unmodified palladium (111), ordered monolayer of the thiol C8H18S (R-SH → RS* + ½ H2, R = octyl), molecular coverage 4.36 nm⁻², 2 per periodic cell
functional: rev-vdW-DF2
remark: this kind of calculation missed its lab check; r2SCAN+rVV10's magnetism here may be an artefact
monolayer height, measured from the uncoated surface's highest atom to the molecules' highest atom with H omitted: 9.8 Å

alpha-Al2O3 (space group R-3c, rhombohedral), Ni in an interstitial position (Ni_i), total spin moment of 1 μB in the -1 charge state and 0 μB in the -2 charge state
functional: HISS
remark: one charge is never the lowest (negative U)
offset ΔQ of the potential energy curve minima for charge states -1 and -2: 3.80 amu^½ Å
max. atomic displacement, -1/-2: 0.63 Å

the second transition state in the aqueous oxidation of the Si-H bond of Si(SiH3)3-H (a cluster model of silicon) by H2O2, 1 further explicit water, etchant at 1 mol/L, multistep oxidation; at this point: H-O forms, Si-H breaks and O-O breaks
functional: ωB97M-V/SMD//B3LYP-D4
Wiberg bond index (WBI) for the Si-H bond to the departing group: 0.75
q_IAO(central Si): 0.32 e
q_IAO(leaving H): -0.12 e

α-quartz SiO2 (space group P3221), P on Si's site next to interstitial H, net spin 1 μB at charge -1 and 0 μB at charge -2, in a metastable form at charge -1
functional: DD-r2SCAN
remark: one charge is never the lowest (negative U); the pair isn't bound at some charges; such values missed their lab check
vertical transition energy for radiative electron capture, initial charge state -1: 1.82 eV
vertical absorption energy for exciting an electron from the defect at charge -2 to the conduction band: 5.61 eV
vertical emission energy for radiative capture of a hole by the defect in charge state -2: 4.97 eV
optical ionization energy (vertical) for hole detrapping from charge -1: 8.76 eV

a-InGaZnO4, reaction In-O + NH3 → In-NH2 + H-O of one molecule with one In-O bond, for one 2.14 Å In–O linkage taken as typical, its attacked In having 6 bonds to O and its outgoing O having 1 to Ga and 2 to In, at 120° and 131° to the linkage
functional: r2SCAN+rVV10
remark: not checked against measurements; a learned potential made the glass; other bonds change too; the search is unsure in glasses with a metal
energy of the molecular precursor state relative to the gas-phase molecule plus the empty glass: 1.64 eV

monoclinic HfO2 (space group P21/c), La on Hf's site next to interstitial F, charge -2
functional: r2SCAN
remark: such values missed their lab check
initial-state shift in O 1s core-electron binding energy (ΔCEBE) from its perfect-crystal value, for a single atom 3.0 Å from the defect center: -0.41 eV
initial-state shift in O 1s core-electron binding energy (ΔCEBE) from its perfect-crystal value, for a single atom 3.1 Å from the defect center: -0.60 eV
initial-state shift in O 1s core-electron binding energy (ΔCEBE) from its perfect-crystal value, for a single atom 3.3 Å from the defect center: -0.47 eV
initial-state shift in O 1s core-electron binding energy (ΔCEBE) from its perfect-crystal value, for a single atom 3.4 Å from the defect center: -0.55 eV
initial-state O 1s ΔBE referenced to the defect-free host (1 atom, distance to defect center 3.6 Å, algebraic minimum over 2 nonequivalent sites at that distance): -0.61 eV
O 1s BE(defective) − BE(pristine), initial state only, single atom, higher-valued of 2 kinds of site at 3.6 Å from the defect centre: -0.55 eV

amorphous In-Ga oxide (In:Ga = 1:2), Ga atom (bonded to 4 O at 1.83 to 1.88 Å) (the lower in coupling of 2 such), defect-free, quenched sample 3
functional: HSE06 on r2SCAN geometries
remark: such values missed their lab check; a learned potential made the glass
⁷¹Ga NMR quadrupolar coupling parameter C_Q: -11.4 MHz

hydroxylated wurtzite ZnO (10-10) with terminal OH, bridging OH and H2O densities of 3.0, 3.0 and 3.0 nm⁻² respectively, reaction O-H* + SiH3(NiPr2) → O-SiH3* + HNiPr2 (first ligand exchange), slab model with a 1.34 nm² lateral cell
functional: r2SCAN+rVV10
ΔZPE_ads before reaction: 0.01 eV
zero-point energy correction to the reaction energy from the separated reactants to the separated products: 0.05 eV